tetragonal Sr2Ag2NiO2Se2 in I4/mmm, (105) slab | r2SCAN+rVV10 (remark: a learned potential puts a cut that couldn't be used 0.06 J/m² lower) | electron affinity χ from a semilocal functional 3.73 eV | VBM depth below vacuum (semi-local functional) 4.36 eV
monoclinic Zn4V2O9 in P2_1, element: O | r2SCAN, with a core hole | average O 1s binding energy (core-hole method) 528.55 eV | range of O 1s core-level binding energies across sites 0.87 eV
orthorhombic V3GaN in Cmcm, neutral nitrogen monovacancy (v_N) | r2SCAN meta-GGA | net magnetic moment of the vacancy supercell relative to the pristine supercell 0.00 μB
tetragonal Hf2ZrSi2 in P4/mbm, (301) slab | r2SCAN meta-GGA | surface energy 2.2 J m-2